Computed values

At the r²SCAN level, SrRu4As12 (strontium ruthenium arsenide) (space group Im-3) shows a closest Ru–As contact distance of 2.46 angstrom and a closest Sr–As contact distance of 3.28 angstrom.
According to r²SCAN, Hf2GaSi (hafnium gallium silicide) (space group P2_1/m) has a closest Ga–Si contact distance of 2.48 angstrom and a closest Hf–Si contact distance of 2.71 angstrom.
According to r²SCAN, Sr3Au2 intermetallic (space group P4/mbm) has a dNN(Au–Au) of 3.07 angstrom and a closest Sr–Au contact distance of 3.30 angstrom.
At the r²SCAN+U level, SrNiPdO4 (strontium nickel palladium oxide) (space group Imma) shows a closest Pd–O contact distance of 2.03 angstrom, a closest Ni–O contact distance of 2.09 angstrom and a closest Sr–O contact distance of 2.28 angstrom.
According to r²SCAN+U, Sr6Co3ScO12 (strontium cobalt scandium oxide) (space group P1) has a closest Co–O contact distance of 1.92 angstrom, a closest Sc–O contact distance of 2.11 angstrom and a closest Sr–O contact distance of 2.48 angstrom.
At the r²SCAN+rVV10 level, Rb2SrCdP2 (rubidium strontium cadmium phosphide) (space group Pmc2_1) shows a closest Cd–P contact distance of 2.71 angstrom, a closest Sr–P contact distance of 3.06 angstrom and a closest Rb–P contact distance of 3.20 angstrom.
At the r²SCAN level, YSc3Zn4 intermetallic (space group P4/mmm) shows a closest Sc–Zn contact distance of 2.87 angstrom and a closest Y–Zn contact distance of 3.01 angstrom.
At the r²SCAN+rVV10 level, Y7Cu3Te12 (yttrium copper telluride) (space group P1) shows a closest Cu–Te contact distance of 2.56 angstrom and a closest Y–Te contact distance of 3.02 angstrom.
According to r²SCAN, kröhnkite-type Na2Cd(SO4)2·2H2O has a closest H–O contact distance of 0.98 angstrom, a closest S–O contact distance of 1.47 angstrom, a closest Cd–O contact distance of 2.26 angstrom and a closest Na–O contact distance of 2.35 angstrom.
According to r²SCAN+rVV10, RbZnO (rubidium zinc oxide) (space group Immm) has a closest Zn–O contact distance of 1.94 angstrom and a closest Rb–O contact distance of 2.82 angstrom.
At the r²SCAN+rVV10 level, RbAg3HfS4 (space group P-43m) shows a closest Hf–S contact distance of 2.38 angstrom, a closest Ag–S contact distance of 2.63 angstrom and a closest Rb–S contact distance of 3.07 angstrom.
According to r²SCAN+rVV10, MgCl2·12H2O (space group P2_1/c) has a closest O–H contact distance of 0.97 angstrom, a closest Mg–O contact distance of 2.05 angstrom and a closest H–Cl contact distance of 2.12 angstrom.
At the r²SCAN level, LaY3Ag4 intermetallic (space group P4/mmm) shows a closest Y–Ag contact distance of 3.10 angstrom and a closest La–Ag contact distance of 3.33 angstrom.
According to r²SCAN+rVV10, BaZnSbI (space group R-3m) has a closest Zn–Sb contact distance of 2.76 angstrom and a closest Ba–I contact distance of 3.38 angstrom.
At the r²SCAN level, Ti2NbIr5 intermetallic (space group Pbam) shows a closest Ti–Ir contact distance of 2.60 angstrom and a closest Nb–Ir contact distance of 2.67 angstrom.
According to r²SCAN, Ta4Nb2Fe7 intermetallic (space group R-3m) has a dNN(Fe–Fe) of 2.44 angstrom, a dNN(Ta–Ta) of 2.59 angstrom, a closest Ta–Fe contact distance of 2.71 angstrom and a closest Ta–Nb contact distance of 2.79 angstrom.